{"compound": "PdS2 (palladium disulfide)", "system": "neutral sulfur antisite on the palladium site in a sheet, 24-atom simulation cell", "method": "DFT-r2SCAN", "calculated max. energy gap near E_F [eV]": 1.107, "calculated gap between the highest occupied and lowest unoccupied levels [eV]": 1.107}
{"compound": "WSeTe", "space_group": "P63mc", "system": "phosphorus incorporated on the selenium sublattice, on 1 of 8 sublattice sites", "method": "r2SCAN+D3(BJ)", "substitution energy E_sub [eV]": 1.09}